First-principles data

* TaTi3Si3Ge (Pm): r²SCAN Ta-site bond length averaged over the 7 nearest neighbours 2.663 angstrom